{"formula": "reaction TaI* + H* → Ta* + HI* on N-terminated ε-TaN(10-11)", "xc": "harmonic transition-state theory on RPBE//rev-vdW-DF2", "remark": "no saddle, and the path may rise further", "log10 of the forward rate constant in s⁻¹ (200 °C, per site at unit coverages)": -23.3, "log10 of the forward rate constant in s⁻¹ (300 °C, per site at unit coverages)": -16.8, "log10 of the forward rate constant in s⁻¹ (400 °C, per site at unit coverages)": -12.1, "log10 of the backward rate constant in s⁻¹ (300 °C, per site at unit coverages)": 8.9}
{"formula": "the reaction CHNH2* → CHNH* + H* on Mo/N-terminated β-Mo2N(001)", "xc": "harmonic transition-state theory on RPBE//rev-vdW-DF2", "log10 of the forward rate constant in s⁻¹ (200 °C)": 5.6, "log10 of the forward rate constant in s⁻¹ (300 °C)": 6.9, "log10 of the forward rate constant in s⁻¹ (400 °C)": 7.8, "log10 of the backward rate constant in s⁻¹ (300 °C, per site at unit coverages)": 0.9}
{"formula": "reaction Ir(MeCp)(cod)* → Ir(cyclo[C(CH2)CHCHCHCH])(cod)* + H* on Ir(211)", "case": "cod: 1,5-cyclooctadiene", "xc": "harmonic transition-state theory on RPBE//rev-vdW-DF2", "log10 of the forward rate constant in s⁻¹ (200 °C)": 7.5, "log10 of the forward rate constant in s⁻¹ (300 °C)": 8.4, "log10 of the forward rate constant in s⁻¹ (400 °C)": 9.1, "log10 of the backward rate constant in s⁻¹ (300 °C, per site at unit coverages)": 1.1, "log10 of the reaction probability per collision from the gas (300 °C)": -1.2}
{"formula": "RuH(PF2)2(PF3)* dissociation into RuH(PF2)2* and PF3* on Ru(0001)", "xc": "harmonic transition-state theory on r²SCAN+rVV10//rev-vdW-DF2", "remark": "the same calculation in rev-vdW-DF2 missed its lab check on barriers; only an estimate, as no saddle converged", "log10 of the forward rate constant in s⁻¹ (200 °C)": -1.4, "log10 of the forward rate constant in s⁻¹ (300 °C)": 1.1, "log10 of the forward rate constant in s⁻¹ (400 °C)": 2.9, "log10 of the backward rate constant in s⁻¹ (300 °C, per site at unit coverages)": 0.8}
{"formula": "the reaction MoBr4* → MoBr3* + Br* on Si-terminated Mo3Si(110)", "xc": "harmonic transition-state theory on optB88-vdW//rev-vdW-DF2", "remark": "the same calculation in rev-vdW-DF2 missed its lab check on barriers; it probably has a faster way to split", "log10 of the forward rate constant in s⁻¹ (200 °C)": 10.4, "log10 of the forward rate constant in s⁻¹ (300 °C)": 10.8, "log10 of the forward rate constant in s⁻¹ (400 °C)": 11.1, "log10 of the backward rate constant in s⁻¹ (300 °C, per site at unit coverages)": 5.5, "log10 of the reaction probability per collision from the gas (300 °C)": 0.0}
{"formula": "the reaction Al(CH3CH(CH2)CH3)F2* → AlF2* + CH3CH(CH2)CH3* on Al/Co-terminated CoAl(110)", "xc": "harmonic transition-state theory on optB88-vdW//rev-vdW-DF2", "remark": "the same calculation in rev-vdW-DF2 missed its lab check on barriers; an earlier saddle may be higher; no saddle was found on the path", "log10 of the forward rate constant in s⁻¹ (200 °C)": 10.3, "log10 of the forward rate constant in s⁻¹ (300 °C)": 10.9, "log10 of the forward rate constant in s⁻¹ (400 °C)": 11.3, "log10 of the backward rate constant in s⁻¹ (300 °C, per site at unit coverages)": 9.9, "log10 of the reaction probability per collision from the gas (300 °C)": 0.0}
{"formula": "Rh(211) surface step from RhO(acac)* to Rh(acac)* + O*", "case": "acac: acetylacetonate", "xc": "harmonic transition-state theory on RPBE//rev-vdW-DF2", "log10 of the forward rate constant in s⁻¹ (200 °C)": 9.1, "log10 of the forward rate constant in s⁻¹ (300 °C)": 9.8, "log10 of the forward rate constant in s⁻¹ (400 °C)": 10.3, "log10 of the backward rate constant in s⁻¹ (300 °C, per site at unit coverages)": 8.5}
{"formula": "reaction Mo((CH3)3CN)2(N(CH3)2)2* → Mo((CH3)3CN)(N(CH3)2)2* + (CH3)3CN* on Mo(110) precovered with 9.1 O per nm²", "case": "A = 1.75 nm²", "xc": "harmonic transition-state theory on RPBE//rev-vdW-DF2", "remark": "the layer rearranges into a higher form than its reference, and a lower one may exist; the reactant is unbound in this method, so this means little", "log10 of the forward rate constant in s⁻¹ (200 °C)": 10.0, "log10 of the forward rate constant in s⁻¹ (300 °C)": 10.6, "log10 of the forward rate constant in s⁻¹ (400 °C)": 11.0}
{"formula": "reaction ScCp2Cl* + H* → ScCp2* + HCl* on Al/Sc-terminated Al3Sc(111)", "xc": "harmonic transition-state theory on optB88-vdW//rev-vdW-DF2", "remark": "the same calculation in rev-vdW-DF2 missed its lab check on barriers; probably too high; no saddle, and the path may rise further", "log10 of the forward rate constant in s⁻¹ (200 °C, per site at unit coverages)": -8.3, "log10 of the forward rate constant in s⁻¹ (300 °C, per site at unit coverages)": -4.3, "log10 of the forward rate constant in s⁻¹ (400 °C, per site at unit coverages)": -1.5, "log10 of the backward rate constant in s⁻¹ (300 °C, per site at unit coverages)": 11.4}
{"formula": "the reaction CHNH2* → NH2* + CH* on Si-terminated TiSi(210) (axes b < c < a)", "xc": "harmonic transition-state theory on optB88-vdW//rev-vdW-DF2", "remark": "the same calculation in rev-vdW-DF2 missed its lab check on barriers", "log10 of the forward rate constant in s⁻¹ (200 °C)": 3.4, "log10 of the forward rate constant in s⁻¹ (300 °C)": 5.2, "log10 of the forward rate constant in s⁻¹ (400 °C)": 6.5, "log10 of the backward rate constant in s⁻¹ (300 °C, per site at unit coverages)": 2.7}
{"formula": "the reaction Pt(CH3C(O)CHC(CH2)O)* → Pt* + CH3C(O)CHC(CH2)O* on Pt(111)", "xc": "harmonic transition-state theory on rev-vdW-DF2", "remark": "this method missed its lab check on barriers", "log10 of the forward rate constant in s⁻¹ (200 °C)": 3.5, "log10 of the forward rate constant in s⁻¹ (300 °C)": 5.2, "log10 of the forward rate constant in s⁻¹ (400 °C)": 6.5, "log10 of the backward rate constant in s⁻¹ (300 °C, per site at unit coverages)": 9.4}
{"formula": "reaction MoH2(Cp)* → MoH2* + (Cp)* on Si-terminated tetragonal MoSi2(112)", "xc": "harmonic transition-state theory on r²SCAN+rVV10//rev-vdW-DF2", "remark": "the same calculation in rev-vdW-DF2 missed its lab check on barriers; a much lower path may exist; the saddle is mainly another motion than the bond's breaking", "log10 of the forward rate constant in s⁻¹ (200 °C)": -4.1, "log10 of the forward rate constant in s⁻¹ (300 °C)": -0.9, "log10 of the forward rate constant in s⁻¹ (400 °C)": 1.3}
{"formula": "reaction SiHF3* → SiF3* + H* on Ru/Si-terminated CsCl-type RuSi(110)", "xc": "harmonic transition-state theory on optB88-vdW//rev-vdW-DF2", "remark": "the same calculation in rev-vdW-DF2 missed its lab check on barriers; a pose with a barely broken bond is lower; the path may rise further; it probably has a faster way to split; only an estimate, as no saddle converged", "log10 of the forward rate constant in s⁻¹ (200 °C)": 11.7, "log10 of the forward rate constant in s⁻¹ (300 °C)": 11.8, "log10 of the forward rate constant in s⁻¹ (400 °C)": 11.9}
{"formula": "cleavage of hydrogen from surface-bound CH3NCH2, with CH3NCH and H both staying adsorbed, on TaSi2(10-12) terminated by silicon", "xc": "harmonic transition-state theory on r²SCAN+rVV10//rev-vdW-DF2", "remark": "the same calculation in rev-vdW-DF2 missed its lab check on barriers", "log10 of the forward rate constant in s⁻¹ (200 °C)": 5.1, "log10 of the forward rate constant in s⁻¹ (300 °C)": 6.5, "log10 of the forward rate constant in s⁻¹ (400 °C)": 7.5, "log10 of the backward rate constant in s⁻¹ (300 °C, per site at unit coverages)": 5.4, "log10 of the reaction probability per collision from the gas (300 °C)": 0.0}
{"formula": "the reaction HCOOH* + Cl* → HCOO* + HCl* on Cu(111)", "xc": "harmonic transition-state theory on optB88-vdW//rev-vdW-DF2", "remark": "the same calculation in rev-vdW-DF2 missed its lab check on barriers", "log10 of the forward rate constant in s⁻¹ (200 °C, per site at unit coverages)": 7.0, "log10 of the forward rate constant in s⁻¹ (300 °C, per site at unit coverages)": 8.1, "log10 of the forward rate constant in s⁻¹ (400 °C, per site at unit coverages)": 8.8, "log10 of the backward rate constant in s⁻¹ (300 °C, per site at unit coverages)": 12.2}
{"formula": "Langmuir–Hinshelwood reaction of H2O* with O* giving 2 OH* on Al/Ir-terminated IrAl(110)", "xc": "harmonic transition-state theory on optB88-vdW//rev-vdW-DF2", "remark": "the same calculation in rev-vdW-DF2 missed its lab check on barriers", "log10 of the forward rate constant in s⁻¹ (200 °C, per site at unit coverages)": 8.3, "log10 of the forward rate constant in s⁻¹ (300 °C, per site at unit coverages)": 8.9, "log10 of the forward rate constant in s⁻¹ (400 °C, per site at unit coverages)": 9.3, "log10 of the backward rate constant in s⁻¹ (300 °C, per site at unit coverages)": 8.0}
{"formula": "bond scission of adsorbed CH3NCH that gives CH3N* and CH* on the Al-terminated (110) surface of Al3Ti", "xc": "harmonic transition-state theory on r²SCAN+rVV10//rev-vdW-DF2", "remark": "the same calculation in rev-vdW-DF2 missed its lab check on barriers", "log10 of the forward rate constant in s⁻¹ (200 °C)": 8.3, "log10 of the forward rate constant in s⁻¹ (300 °C)": 9.2, "log10 of the forward rate constant in s⁻¹ (400 °C)": 9.8, "log10 of the backward rate constant in s⁻¹ (300 °C, per site at unit coverages)": -1.3}
{"formula": "the reaction CH3O* → HCHO* + H* on Si-terminated C54-TiSi2(111)", "xc": "harmonic transition-state theory on rev-vdW-DF2", "remark": "this method missed its lab check on barriers", "log10 of the forward rate constant in s⁻¹ (200 °C)": -0.4, "log10 of the forward rate constant in s⁻¹ (300 °C)": 1.8, "log10 of the forward rate constant in s⁻¹ (400 °C)": 3.4, "log10 of the backward rate constant in s⁻¹ (300 °C, per site at unit coverages)": 5.2}
{"formula": "the reaction SiIOC(CH3)(CHC(CH3)(O))* → SiOC(CH3)(CHC(CH3)(O))* + I* on Ni/Si-terminated NiSi(111)", "xc": "harmonic transition-state theory on RPBE//rev-vdW-DF2", "log10 of the forward rate constant in s⁻¹ (200 °C)": 7.3, "log10 of the forward rate constant in s⁻¹ (300 °C)": 8.3, "log10 of the forward rate constant in s⁻¹ (400 °C)": 8.9}
{"formula": "CH3CHCH* → CH3CCH* + H* on Al/Ni-terminated NiAl(110)", "xc": "harmonic transition-state theory on r²SCAN+rVV10//rev-vdW-DF2", "remark": "the same calculation in rev-vdW-DF2 missed its lab check on barriers", "log10 of the forward rate constant in s⁻¹ (200 °C)": 7.2, "log10 of the forward rate constant in s⁻¹ (300 °C)": 8.2, "log10 of the forward rate constant in s⁻¹ (400 °C)": 8.9, "log10 of the backward rate constant in s⁻¹ (300 °C, per site at unit coverages)": 3.4}
{"formula": "reaction CH3O(a) → HCHO(a) + H(a) on δ-Ni2Si(100), Ni termination, b < a < c axis convention", "xc": "harmonic transition-state theory on optB88-vdW//rev-vdW-DF2", "remark": "the same calculation in rev-vdW-DF2 missed its lab check on barriers", "log10 of the forward rate constant in s⁻¹ (200 °C)": 2.9, "log10 of the forward rate constant in s⁻¹ (300 °C)": 4.7, "log10 of the forward rate constant in s⁻¹ (400 °C)": 5.9, "log10 of the backward rate constant in s⁻¹ (300 °C, per site at unit coverages)": 9.9}
{"formula": "the reaction Co(iPr-amd)* → Co* + iPr-amd* on Si-terminated CoSi2(111)", "case": "iPr-amd: N,N'-diisopropylacetamidinate", "xc": "harmonic transition-state theory on RPBE//rev-vdW-DF2", "remark": "the saddle has no imaginary mode on a rigid slab", "log10 of the forward rate constant in s⁻¹ (200 °C)": -2.9, "log10 of the forward rate constant in s⁻¹ (300 °C)": -0.3, "log10 of the forward rate constant in s⁻¹ (400 °C)": 1.6, "log10 of the backward rate constant in s⁻¹ (300 °C, per site at unit coverages)": 7.5}